Simulation summary

When brittle cleavage along a (111) sheet of In solutes occupying Cu lattice sites in Cu (space group Fm-3m) (4.52 In atoms/nm² (1 per 4 primitive surface cells), charge-neutral supercell, cleaved between atomic layers 2.06 Å apart) is calculated with RPBE on rescaled r2SCAN geometries (remark: the same calculation in r2SCAN missed its lab check), the change in the relaxed work of separation per In atom (its segregation energy from the crystal to the new surface, negative if it embrittles) is -1.07 eV and the relative change in the relaxed work of separation (from the pure crystal's) is -33.0 %.